First-principles data

HSE run on Ir₂Pd₃RuSi₃ (Imm2) (remark: doubtful: it includes the strain energy of another functional's geometry) finished: total-energy difference E − E(ordered Amm2) = 0.184 meV atom⁻¹
HSE run on Pb₃CdSSe₃ (Immm), Imm2 chemical order, 42% hetero-pairs (remark: doubtful: it includes the strain energy of another functional's geometry) finished: total-energy difference E − E(ordered Amm2) = 4.734 meV atom⁻¹
GFN1-xTB (tight binding) run on Al₃GaSbPAs₂ (Imm2), Imm2 chemical order, 50% hetero-pairs finished: total-energy difference E − E(ordered Amm2) = -2.306 meV atom⁻¹
WC run on Mg₆SiGe₃ (Imma) (remark: doubtful: it includes the strain energy of another functional's geometry) finished: total-energy difference E − E(ordered Amm2) = 0.521 meV atom⁻¹
SCAN+rVV10 run on LiPdSr₂As₂ (Pmmn) (remark: doubtful: it includes the strain energy of another functional's geometry) finished: total-energy difference E − E(ordered Amm2) = 17.34 meV atom⁻¹
mBEEF run on GaScRbF₇ (Immm) (remark: doubtful: it includes the strain energy of another functional's geometry) finished: total-energy difference E − E(ordered Amm2) = -16.23 meV atom⁻¹
r²SCAN+rVV10+SOC run on CaY2Au2AgIn3 (Cm) (remark: doubtful: it includes the strain energy of another functional's geometry) finished: total-energy difference E − E(ordered Amm2) = -3.016 meV atom⁻¹
GFN1-xTB (tight binding) run on Al₃GaP₂As₂ (C2) finished: total-energy difference E − E(ordered Amm2) = 0.270 meV atom⁻¹
TM run on GaInB₂P₄ (P1) (remark: doubtful: it includes the strain energy of another functional's geometry) finished: total-energy difference E − E(ordered Amm2) = -7.828 meV atom⁻¹
optB88-vdW run on RhCrV₂Ta₂ (Cm) (remark: doubtful: it includes the strain energy of another functional's geometry) finished: total-energy difference E − E(ordered Amm2) = 12.56 meV atom⁻¹
HSE run on Hg₃PbTe₄ (Pm) (remark: doubtful: it includes the strain energy of another functional's geometry) finished: total-energy difference E − E(ordered Amm2) = -0.028 meV atom⁻¹
r²SCAN+SOC run on Al₄CuPtCaSr (P1) (remark: doubtful: it includes the strain energy of another functional's geometry) finished: total-energy difference E − E(ordered Amm2) = 3.044 meV atom⁻¹
HSE run on In3GaP2As2 (C2) (remark: doubtful: the cell may not be fully relaxed) finished: total-energy difference E − E(ordered Amm2) = -0.424 meV atom⁻¹
PET-OMat-S (machine-learned potential) run on Ni₂BC (P2₁/m) finished: total-energy difference E − E(ordered Amm2) = -7.578 meV atom⁻¹
PET-OMat-S (machine-learned potential) run on PbSnTe2 (P-1), C2/m order (remark: doubtful: it includes the strain energy of another functional's geometry) finished: total-energy difference E − E(ordered Amm2) = -1.653 meV atom⁻¹
r²SCANh run on NaLi₂Ba₃SbBi₂ (Ima2) (remark: doubtful: it includes the strain energy of another functional's geometry) finished: total-energy difference E − E(ordered Amm2) = 3.004 meV atom⁻¹